Computed values

Q: What does HSE06 give for Fe2Zn2Ge (No. 164)?
A: The elastic stiffness constant C13 is 28.59 GPa, the elastic stiffness constant C33 is 192.8 GPa, the elastic stiffness constant C44 is 38.28 GPa, the largest atomic spin magnetic moment is 2.930 μB, the Poisson's ratio (Hill) is 0.268 and the isotropic aggregate VP is 4.775 km s⁻¹.

Task: estimate the HISS result for MgHf2Pd3 (P4/mmm).
Answer: DOS near EF (about ±0.2 eV) 0.459 states/eV per atom

Task: estimate the r²SCAN result for LiBSe2 (No. 122) (pressure: 4.5 GPa).
Answer: ε(0) 7.6

Task: estimate the TM result for ScPt2Sn (No. 194).
Answer: DOS near EF (about ±0.2 eV) 0.428 states/eV per atom

Task: estimate the PBEsol result for CuMoO4-III (ε_biax = -1.5% in the (010) plane) (remark: not the ground state; doubtful: two programs disagree under PBEsol).
Answer: DOS near EF (about ±0.4 eV) 0.248 states/eV per atom

Task: estimate the revPBE0 result for Hf2Pt2GaSb (No. 122).
Answer: calculated Eg 1.94 eV

Q: What does MACE-MPA-0 (machine-learned potential) give for orthorhombic NiGe (No. 62) (ε_biax = +1.6% in the (010) plane)?
A: The strain energy is 2.458 meV per atom and the direction-averaged in-plane stress σip (positive for tension) is 1.804 GPa.

Task: estimate the PET-MAD-S 1.6 (machine-learned potential) result for LuHfZr2N (P4/mmm).
Answer: minimum optical phonon frequency ω_min at the Γ point (imaginary modes negative) 118.4 cm^-1

Task: estimate the PBEsol result for ScGa2AlN4 (P-42m) (-2.4% biaxial strain in the (100) plane).
Answer: strain energy 9.435 meV per atom and direction-averaged in-plane stress σip (positive for tension) -5.271 GPa

Q: What does PET-OMat-S (machine-learned potential) give for V4IrAu (No. 123)?
A: The average volume per atom is 14.4 A^3/atom.

Task: estimate the r²SCAN result for FrNiH (Cmcm) (remark: without LO-TO splitting).
Answer: highest phonon wavenumber at q = 0 (without LO–TO splitting) 1493 cm^-1

Task: estimate the SG4 result for Sr2AgZn (No. 123).
Answer: formation enthalpy -0.12 eV/atom

Task: estimate the r2SCAN+rVV10 result for Pb5S4Se (No. 166).
Answer: formation enthalpy -0.72 eV/atom

Q: What does GAM give for Ba3Mg2As4 (No. 12)?
A: The formation enthalpy is -0.56 eV/atom.

Task: estimate the HSE06 result for SrZrN2 (No. 166) (ε_biax = +1.2% in the (0001) plane).
Answer: calculated smallest direct gap 1.724 eV, strain energy 4.793 meV per atom and direction-averaged in-plane stress σip (positive for tension) 4.528 GPa

Task: estimate the PBEsol result for HfTaIn4 (No. 123) (ε_biax = -2% in the (001) plane).
Answer: minimum optical phonon frequency ω_min at the Γ point (imaginary modes negative) 62.39 cm^-1

Task: estimate the rSCAN result for NbMoPt6 (No. 187) (remark: doubtful: it includes the strain energy of another functional's geometry).
Answer: mixing energy relative to MoPt3 and NbPt3 in the P63/mmc structure -2.170 meV per atom

Q: What does PBEsol give for BaGa4Ge3 (No. 123)?
A: The minimum optical phonon frequency ω_min at the Γ point (imaginary modes negative) is 51.10 cm^-1, the ρab (phonon-limited, 300 K) is 12.39 μΩ·cm, the phonon contribution to the c-axis resistivity at 300 K is 82.06 μΩ·cm, the electron-phonon coupling strength λ is 0.538 and the mean free path le of conduction electrons at 300 K is 8.404 nm.

Task: estimate the r²SCAN result for Cu3TaS2Te2 (Cmm2).
Answer: density ρ 6.087 g/cm³, ⟨dNN⟩ 2.396 Å, cell parameter a 7.975 Å, b lattice parameter 8.301 Å, c-axis length 5.694 Å and mean bond length between the Ta site and its 2 nearest neighbours 2.306 Å

Task: estimate the PBEsol result for NaLiNb2O4 (No. 187) (m/n superlattice, m = 2, n = 2).
Answer: harmonic average of the effective mass of holes over crystal directions 0.636 m_0, arithmetic mean of the Voigt and Reuss shear moduli 107.5 GPa, modulus of elasticity (Hill average) 264.2 GPa, Poisson's ratio (Hill) 0.228, isotropic aggregate VP 7.292 km s⁻¹ and vt (polycrystal) 4.326 km s⁻¹

Task: estimate the EAM (force field) result for W3CuAl2 (No. 10).
Answer: average volume per atom 16.5 A^3/atom

Q: What does r²SCAN give for Y4HfZrN6 (No. 12) (-3.6% biaxial strain parallel to (001), zero out-of-plane strain)?
A: The ⟨dNN⟩ is 2.278 Å, the shortest bond length from N to its first coordination sphere is 2.231 Å and the maximum first-shell bond length around nitrogen is 2.410 Å.

Task: estimate the LDA result for Pb2CdSnTe4 (No. 99) (ε_biax = -1.6% in the (110) plane).
Answer: calculated Eg 0.00 eV

Q: What does HSE06 give for In6NP4As (No. 146) (ε_biax = -2% in the (0001) plane)?
A: The calculated smallest direct gap is 0.511 eV.

Q: What does r2SCAN+rVV10 give for Ni6SiAs (No. 123) (with the lattice vectors of Ni6SiSb) (remark: doubtful: the average over energy may be far from the value at the Fermi level itself, and can even change the other way)?
A: The DOS near EF (about ±0.2 eV) is 0.667 states/eV per atom.

Q: What does HSE06+D3(BJ) give for MoBr6 (No. 162) (pressure: 3 GPa)?
A: The calculated smallest direct gap is 0.454 eV.

Task: estimate the rVV10 result for TiMoTe4 (No. 187).
Answer: elastic stiffness constant C33 46.32 GPa, elastic stiffness constant C44 11.27 GPa and Poisson's ratio (Hill) 0.281

Q: What does PBEsol give for LaZnAl (No. 44)?
A: The average volume per atom is 22.2 A^3/atom.

Task: estimate the HSE06 result for Pb3S2Se (P-3m1) (remark: doubtful).
Answer: harmonic average of the effective mass of holes over crystal directions 0.141 m_0

Q: What does PET-OMAD-S (machine-learned potential) give for SrTaIr (P4/nmm)?
A: The minimum optical phonon frequency ω_min at the Γ point (imaginary modes negative) is 82.47 cm^-1.

Q: What does AM05 give for Cs4AgI3 (No. 65) (pressure: 4 GPa)?
A: The calculated Eg is 1.76 eV.

Task: estimate the HSE06+D3 result for HOF (P212121) (remark: without LO-TO splitting).
Answer: highest phonon wavenumber at q = 0 (without LO–TO splitting) 3445 cm^-1